DFT results

Q: What does RPBE + dilute-defect thermodynamics give for the point defect Si_Mo in MoSi2 [I4/mmm] (remark: not checked against measurements; may not be converged with the cell's size)?
A: The effective defect formation energy in the stoichiometric compound at low temperature is 3.73 eV.

Q: What does PBEsol + dilute-defect thermodynamics give for the point defect Al_Cu in CuAl [C2/m] (copper site, Wyckoff 2a, monoclinic angle β = 125°) (remark: not checked against measurements)?
A: The effective defect formation energy in the stoichiometric compound at low temperature is 0.51 eV.

Q: What does RPBE + dilute-defect thermodynamics give for the point defect Al_i in Pt2Al3 [P-3m1] (remark: not checked against measurements)?
A: The effective defect formation energy in the stoichiometric compound at low temperature is 1.37 eV.

Q: What does PBEsol + dilute-defect thermodynamics give for Si vacancy in ZrSi2 [Cmcm] (the 4c Si site whose nearest neighbor is Si at 2.60 Å) (remark: not checked against measurements)?
A: The effective defect formation energy in the stoichiometric compound at low temperature is 1.65 eV.

Q: What does r²SCAN + dilute-defect thermodynamics give for Mo vacancy in Al5Mo [R-3c] (remark: not checked against measurements)?
A: The effective defect formation energy in the stoichiometric compound at low temperature is 1.26 eV.

Task: estimate the PBEsol + dilute-defect thermodynamics result for the point defect Va_Al in PtAl [P213] (remark: not checked against measurements).
Answer: effective defect formation energy in the stoichiometric compound at low temperature 1.83 eV

Task: estimate the RPBE + dilute-defect thermodynamics result for the point defect Si_i in W5Si3 [I4/mcm] (remark: not checked against measurements).
Answer: effective defect formation energy in the stoichiometric compound at low temperature 5.10 eV

Task: estimate the PBEsol + dilute-defect thermodynamics result for the point defect Va_Al in Al3Nb [I4/mmm] (Al on 4d in the ideal crystal, tetragonal D0_22 polymorph) (remark: not checked against measurements).
Answer: effective defect formation energy in the stoichiometric compound at low temperature 2.27 eV

Task: estimate the RPBE + dilute-defect thermodynamics result for off-center Ca on Al's site in Al4Ca [I4/mmm] (the 4e Al site) (remark: not checked against measurements; may depend on the cell's size).
Answer: effective defect formation energy in the stoichiometric compound at low temperature 3.18 eV

Q: What does PBEsol + dilute-defect thermodynamics give for the point defect Cu_Al in CuAl2 [I4/mcm] (remark: not checked against measurements)?
A: The effective defect formation energy in the stoichiometric compound at low temperature is 0.67 eV.

Q: What does RPBE + dilute-defect thermodynamics give for the point defect Va_Al in Re2Al [I4/mmm] (remark: not checked against measurements)?
A: The effective defect formation energy in the stoichiometric compound at low temperature is 2.62 eV.